{"compound": "AgZn₂AlSe₄", "space_group": "#82", "method": "DFT-HSE06", "magnetic moment [Bohr magnetons per atom]": 0.0}